Simulation summary

crystal & symmetry & experimental value & theory & result \\
\hline
Pt$_2$La$_5$As & I4/mcm & - & DFT-r2SCAN & number of electrons in occupied 4s states per As atom 1.6; arsenic 4s band centre (filled states only, Fermi level at zero) -10.77 eV; number of electrons in occupied 4p states per As atom 3.8; arsenic 4p band centre (filled states only, Fermi level at zero) -2.83 eV \\
Cr$_3$InZn$_2$S$_8$ & R$\bar{3}$m & - & r2SCAN shifted to the HSE06 gap & computed offset of the absorption onset above the band gap 0.23 eV; direct optical absorption onset E$_{onset}$ at 10 μm⁻¹ 2.84 eV; α at 589 nm (direct transitions only) 0.00 per μm; maximum theoretical PV efficiency for a 0.5-micrometer-thick absorber (direct absorption only) 7.8 % \\
Co$_2$CaP$_2$ & P$\bar{3}$m1 & - & DFT-r2SCAN & density of states at the Fermi level 0.68 per eV per atom \\
Al$_5$AuSc$_6$ & Cmmm & - & DFT-r2SCAN & Sc 3d projected DOS at the Fermi level (states/eV per Sc atom) 0.73; Au 5d projected DOS at the Fermi level (states/eV per Au atom) 0.25; Al 3p projected DOS at the Fermi level (states/eV per Al atom) 0.18 \\
BiAu$_3$Sb & P$\bar{1}$ & - & DFT-r2SCAN & avg. Bader charge (Au) -0.39 e; avg. Bader charge (Bi) 0.70 e; avg. Bader charge (Sb) 0.47 e \\
MoSi & Pnma & - & DFT-r2SCAN & atomic volume 14 A^3/atom \\
Ni$_3$CoGe$_4$ & Pm & - & DFT-r2SCAN & absorption cross section per particle volume (C$_{abs}$/V) for a small sphere immersed in water, 400 to 700 nm 12 μm²/μm³; absorption cross section per particle volume (C$_{abs}$/V) for a small sphere immersed in water, 700 to 1350 nm 4.2 μm²/μm³ \\
AgInGeS4 & #82 & - & r2SCAN + spin-orbit coupling & energy separation of the spin-split valence bands 10 meV; conduction-band spin splitting 0.00 meV \\
Fe$_4$HfB & P6/mmm & - & DFT-r2SCAN & CIELAB lightness L* 81; CIELAB a* -1; b* value 5; colour coordinate C* (CIELAB) 5 \\
CuCo & P$\bar{3}$m1 & - & DFT-r2SCAN & Co 3d projected DOS at the Fermi level (states/eV per Co atom) 0.80; Cu 3d projected DOS at the Fermi level (states/eV per Cu atom) 0.12 \\
FeZnNa$_4$O$_6$ & C2 & - & r2SCAN+U & average electron effective mass 20.00 mₑ \\
Mn$_2$CuBr$_5$ & Cm & - & r2SCAN+U+rVV10 shifted to the HSE06 gap & refractive index in the long-wavelength limit 1.82; ion-clamped dielectric constant 3.32; refractive index n (λ = 589 nm) 1.87; optical birefringence (λ → ∞) 0.099; birefringence Δn at 589 nm 0.106; Abbe value 24 \\
GaZn$_2$Ag$_5$Mg & Cmc2$_1$ & - & DFT-r2SCAN & formation energy 0.0 eV/atom \\
Ca4Al2Sn5 & P2/m & - & DFT-r2SCAN & ρλ figure of merit along the worst transport axis 42.4 ×10⁻¹⁶ Ω m² \\
CaZn5Ga7 & Imm2 & - & DFT-r2SCAN & density of states at the Fermi level 0.30 per eV per atom \\
Ni2Ru & C2/m & - & DFT-r2SCAN & mean Bader basin volume V$_{Bader}$ of Ni 10.6 Å^3; mean Bader basin volume V$_{Bader}$ of Ru 13.7 Å^3 \\
C$_6$H$_5$CuOS & P2$_1$2$_1$2$_1$ & - & r2SCAN + spin-orbit coupling & energy separation of the spin-split valence bands 0.00 meV; conduction-band spin splitting 0.00 meV \\
NiFeCr$_2$ & Pmmm & - & DFT-r2SCAN & ρλ figure of merit along the worst transport axis 16.0 ×10⁻¹⁶ Ω m²; transport spin polarization -33 % \\
rhabdophane-type LaPO$_4$ & - & LaPO4 (monoclinic, P21/c): formation enthalpy = -1912.5 kJ/mol (298 K) & DFT-r2SCAN & formation energy -3.3 eV/atom \\
FeCoSr$_2$O$_6$ & I4/mmm & - & r2SCAN+U & imaginary part of the dielectric constant due to interband transitions at 0.5 eV 23; imaginary part of the dielectric constant due to interband transitions at 0.75 eV 16; imaginary part of the dielectric constant due to interband transitions at 1 eV 13; imaginary part of the dielectric constant due to interband transitions at 1.25 eV 13; imaginary part of the dielectric constant due to interband transitions at 1.5 eV 7.9; imaginary part of the dielectric constant due to interband transitions at 2 eV 9.9 \\
Pd$_2$CuRb$_3$F$_9$ & C2/m & - & r2SCAN+U & avg. Bader charge (Rb) 0.91 e; avg. Bader charge (Cu) 1.42 e; avg. Bader charge (Pd) 1.29 e; avg. Bader charge (F) -0.75 e \\
Ba2PdPt3Sb4 & P-4m2 & - & DFT-r2SCAN & avg. Bader charge (Ba) 1.31 e; avg. Bader charge (Pd) -0.48 e; avg. Bader charge (Pt) -1.03 e; avg. Bader charge (Sb) 0.24 e \\
TiCu$_3$Cs$_2$F$_{12}$ & P2$_1$/c & - & DFT-r2SCAN & hull distance 0.0 meV/atom; atomization energy per atom 4.27 eV/atom; density ρ 4.29 g/cm³ \\
SrAl2Ge2O8 & C2/c & - & DFT-r2SCAN & formation energy -2.7 eV/atom \\